Simulation summary

According to DFT (PBEsol), AlO$_{4}$ScZn in R3m has a G$_{H}$ of 32.14 GPa, an E$_{Hill}$ of 90.64 GPa, an elastic constant C$_{11}$ of 235.4 GPa, an elastic constant C$_{12}$ of 207.4 GPa and an elastic constant C$_{13}$ of 90.15 GPa.